Calculated properties

formula  case  functional  remark  transition level above valence band of In0.5Ga0.5As (0/-1) [eV]  transition level below conduction band of In0.5Ga0.5As (0/-1) [eV]  transition level above valence band of amorphous Al2O3 (0/-1) [eV]  transition level below conduction band of amorphous Al2O3 (0/-1) [eV]  transition level above valence band of In0.5Ga0.5As (-1/-2) [eV]  transition level below conduction band of In0.5Ga0.5As (-1/-2) [eV]
In vacancy near where Al₂O₃ meets the cation-terminated (001) face of In₀.₅Ga₀.₅As  site bound to 2 As and 3 O in In₀.₅Ga₀.₅As, 0.3 Å from interface 2, where its lower cation-terminated (001) face meets Al₂O₃  HSE06 hybrid DFT  one site in one model; one charge is only metastable; includes a wider rearrangement of the stack; not converged with the cell's size; this method missed its lab check  -0.14  0.66  1.79  3.64  1.46  -0.94